1. gaseous Rh(CH3O)Cl2: ωB97M-V//ωB97X-D3(BJ) singlet–triplet gap (E_T − E_S) 11.8 kJ mol⁻¹
2. Si₂₈B₆P₄O₇₅ model of BPSG with three B and two P for every 14 Si, reaction B-O + H2 → B-H + H-O of one molecule with one B-O bond, at one 1.36 Å bond picked for a low product, with the attacked B bonded to 3 O, and the leaving O to 1 B and 1 Si at an angle of 149° to the bond, at the transition state: r2SCAN+rVV10 (remark: the glass is a bond-switching model) magnitude of the imaginary frequency with all other glass atoms fixed 1287 1/cm, leaving-group distance d(B–O_lg) at the attacked B 1.60 Å, internuclear distance r between the target boron and the molecule's hydrogen atom that attacks it 1.37 Å, distance between the molecule's attacking and transferred hydrogen atoms 1.06 Å, internuclear distance r from the migrating H to the leaving-group O 1.21 Å
3. OH-terminated α-cristobalite SiO₂(101) bearing 4.9 single Si–OH groups per square nanometer, O atom (in Cl3H2Hf2O3; bonded to H and 2 Hf) of the adsorbed product of the step Hf-O-H* + HfCl4 → Hf-O-HfCl3* + HCl (earlier: HfCl4 binds at O-H and loses Cl as HCl, then H2O replaces the grafted group's Cl with OH, releasing HCl (three times)), surface coverage 0.61 nm⁻²: r2SCAN+rVV10 (remark: the product may have lower forms) O–H bond length 0.96 Å, shortest O–Hf bond 2.08 Å, largest bond length d(O–Hf) 2.19 Å, vertical offset Δz from the highest non-H atom of the pre-adsorption surface 2.4 Å
4. single gas-phase pair of neutral Cr and In atoms, head-on impact, CM-frame energies, lowest electronic state obtained: scalar-relativistic ωB97M-V (remark: not checked against measurements) minimum internuclear distance at a collision energy of 1 eV 2.115 Å, minimum internuclear distance at a collision energy of 3 eV 1.953 Å, minimum internuclear distance at a collision energy of 10 eV 1.680 Å, minimum internuclear distance at a collision energy of 30 eV 1.406 Å, minimum internuclear distance at a collision energy of 100 eV 1.104 Å, minimum internuclear distance at a collision energy of 300 eV 0.838 Å
5. wurtzite-phase AlN (0001) layer between two grounded B-terminated TiB₂ (0001) contacts, film thickness 8 cation planes, AlB₂-structured TiB₂ strained in-plane to match the film, atomically sharp interfaces, single-domain state: r2SCAN+rVV10 (remark: not checked against measurements) normal component of the electric field within the film (negative if directed against the polarisation) 7.0 MV/cm
6. reaction of Rh(CH₂CHCH₂)₃(g) with 51/2 O₃(g) to give Rh(s), 9 CO₂(g), 51/2 O₂(g) and 15/2 H₂O(g): RPBE//rev-vdW-DF2 (remark: this method missed its lab check, putting depositions too far uphill) reaction energy without zero-point or thermal corrections -91.27 eV, reaction Gibbs energy at 200 °C with all gaseous species at partial pressures of 1 bar -101.45 eV, reaction Gibbs energy at 300 °C with all gaseous species at partial pressures of 1 bar -103.68 eV, reaction Gibbs energy at 400 °C with all gaseous species at partial pressures of 1 bar -105.84 eV
7. gaseous InCpMe2, name: (cyclopentadienyl)dimethylindium: B2GP-PLYP-D3(BJ)//ωB97X-D3(BJ) (remark: not checked against measurements) vertical IE 7.99 eV, first adiabatic ionization energy 7.48 eV, adiabatic EA with rearrangement of the anion 0.51 eV, E(neutral) − E(anion) at the rearranged anion geometry 1.44 eV
8. gaseous GaCl(OH), name: chloro(hydroxo)gallium: PBE0-D3(BJ)//ωB97X-D3(BJ) (remark: not checked against measurements) vertical IE 9.09 eV, first adiabatic ionization energy 8.00 eV, vertical electron affinity (VEA) 1.91 eV, adiabatic electron affinity (AEA) 2.57 eV, VDE of the anion 3.21 eV
9. Gd-substituted polar orthorhombic HfO₂ with Gd on 6.25% of cation sites and 1.56% of the O sites vacant to compensate it, (111)-oriented film, ε = -1% (biaxial), one Hf₃₀Gd₂O₆₃ special quasirandom structure, monodomain, x1 along the long cell axis, x3 along P referenced to fluorite: r2SCAN (remark: not checked against measurements) piezoelectric stress constant e33 -1.31 C/m², piezoelectric stress constant e31 -1.36 C/m², piezoelectric stress constant e32 -1.40 C/m², piezoelectric stress constant e15 -0.20 C/m², piezoelectric stress constant e24 0.63 C/m²
10. amorphous InGaZnO4 (cooled at 3 K/ps), O atom (bonded to 2 In and 2 Zn; 2.98 Å from the defect) at an O vacancy holding two H (charge 0; as two H on metals; the missing O was bonded to 2 In, 1 Ga and 1 Zn; nearest metals Ga at 1.7 Å, Zn at 2.0 Å, In at 2.2 Å, In at 2.6 Å and Zn at 3.3 Å): r2SCAN (remark: not checked against measurements; a learned potential made the glass; with the core hole its sign may differ) initial-state O 1s core-level binding energy shift relative to the O average in the defect-free film 0.49 eV, initial-state chemical shift of the O 1s XPS binding energy from the same atom's defect-free value 0.17 eV
11. bixbyite-structure In₂O₃(111) fluorinated to 10.1 F per nm², etch step *InF4 + *O + HF(g) + HF(g) → *InF4-F + *O-H + HF(g) (HF splitting its H-F bond over InF4 and O, with a second HF as the proton's relay), cell area 1.78 nm²: rev-vdW-DF2//r2SCAN+rVV10 (remark: not checked against measurements; other bonds change too; the surface has many forms, and lower ones may exist) joint adsorption energy of both molecules prior to reaction, with negative values for bound states -1.69 eV
12. a-In–Ga–Zn–O with cation ratio In:Ga:Zn = 10:1:1, O atom (bonded to 4 In; 3.80 Å from the defect) at interstitial H (charge -1; as H on metal; nearest metals In at 1.8 Å, In at 2.1 Å, In at 2.8 Å, In at 2.8 Å and In at 2.8 Å): r2SCAN (remark: such values missed their lab check; a learned potential made the glass; usually not the lowest form at this charge) ¹⁷O quadrupolar coupling constant C_Q 2.73 MHz, quadrupolar asymmetry 0.45
13. single gas-phase pair of neutral Ni and Re atoms, most stable electronic state found, E = 0 for the dissociated atoms: scalar-relativistic ωB97M-V (remark: not checked against measurements; lacks spin-orbit coupling, which matters here) interatomic potential energy U(r) at r = 1 Å 139.8 eV, interatomic potential energy U(r) at r = 1.1 Å 83.85 eV, interatomic potential energy U(r) at r = 1.2 Å 50.53 eV, interatomic potential energy U(r) at r = 1.3 Å 30.57 eV, interatomic potential energy U(r) at r = 1.4 Å 18.55 eV, interatomic potential energy U(r) at r = 1.5 Å 10.95 eV
14. a-In–Ga–Zn–O with cation ratio In:Ga:Zn = 2:1:2, Ga atom (bonded to 5 O; 2.60 Å from the defect) at interstitial H (charge -1; as a hydroxyl; nearest metals Ga at 2.5 Å, Ga at 2.6 Å, Zn at 2.7 Å, Zn at 2.7 Å and Zn at 3.0 Å): LAK on r2SCAN geometries (remark: such values missed their lab check; a learned potential made the glass; it may ionize in a larger cell; metals trap two of the electrons, and in HSE06 such forms are almost never as stable as charge +1; includes a lasting rearrangement of the glass) ⁷¹Ga quadrupole coupling constant (C_Q) -22.3 MHz
15. the reaction Ta(N(CH3)2)N* → Ta(N(CH3)2)* + N* on N-terminated ε-TaN(10-11): optB88-vdW//rev-vdW-DF2 (remark: this method puts whole depositions too far uphill) reaction energy with each species adsorbed separately 1.02 eV
16. SbCl₃ on clean Cu(111), coverage 1.14 per nm², reacted: split into Sb (on Cu) and 3 × Cl (on Cu), 3 Sb-Cl bonds opened: rev-vdW-DF2 (remark: the same calculation in r2SCAN+rVV10 missed its lab check; other products may be lower) adsorption energy with surface reaction, referenced to the gas-phase molecule (exothermic negative) -3.14 eV